## Tl4HgBr6 in P4/mnc
r²SCAN+rVV10 results
distance to the next valence band: 0.07 eV

## CsKNi(CN)₄ in #15
r2SCAN meta-GGA results
distance to the next valence band: 0.01 eV

## double perovskite Sr₂ZnUO₆
r2SCAN meta-GGA results
distance to the next valence band: 0.00 eV

## PbYCuTe₃ in #63
r²SCAN+rVV10 results
distance to the next valence band: 0.07 eV

## Ba₅CaTe₆ in #12
r²SCAN+rVV10 results
distance to the next valence band: 0.00 eV

## BaPr2ZnO5 in I4/mcm
r2SCAN meta-GGA results
distance to the next valence band: 0.00 eV

## garnet-type La₃Sc₂Ga₃O₁₂
r2SCAN meta-GGA results
distance to the next valence band: 0.00 eV

## CsKZrSe₃ in #15
r²SCAN+rVV10 results
distance to the next valence band: 0.08 eV

## Li2HgGeO4 in I-42m
r2SCAN meta-GGA results
distance to the next valence band: 0.82 eV

## Sr3CdTa2O9 in C2
r2SCAN meta-GGA results
distance to the next valence band: 0.11 eV

## Ag₂(NH₃)₄SO₄ in #114
r²SCAN+rVV10 results
distance to the next valence band: 0.00 eV

## C₁₈H₁₆Cl₂N₂O₂ in #2
r²SCAN+rVV10 results
distance to the next valence band: 0.06 eV

## BiZnO₃ in #2
r2SCAN meta-GGA results
distance to the next valence band: 0.08 eV

## LaCoSeO₆ in #149
r²SCAN+U results
distance to the next valence band: 0.14 eV

## C₇H₆ClNO₅ in #2
r²SCAN+rVV10 results
distance to the next valence band: 0.45 eV

## BaRh2(P2O7)2 in P-1
r2SCAN meta-GGA results
distance to the next valence band: 0.09 eV

## C₇H₆ClNO₂ in #2
r²SCAN+rVV10 results
distance to the next valence band: 0.01 eV

## RbK₂Tl₃Br₆ in #12
r²SCAN+rVV10 results
distance to the next valence band: 0.06 eV

## BiTeO₄ in #5
r2SCAN meta-GGA results
distance to the next valence band: 0.08 eV

## SrAu₂O₂ in #141
r2SCAN meta-GGA results
distance to the next valence band: 0.00 eV

## C32H22O2 in P-1
r²SCAN+rVV10 results
distance to the next valence band: 1.15 eV

## TlSrF₃ in #161
r2SCAN meta-GGA results
distance to the next valence band: 0.00 eV

## Tl₂SrHgBr₆ in #146
r²SCAN+rVV10 results
distance to the next valence band: 0.02 eV

## Na3Y2ScO6 in C2/m
r2SCAN meta-GGA results
distance to the next valence band: 0.00 eV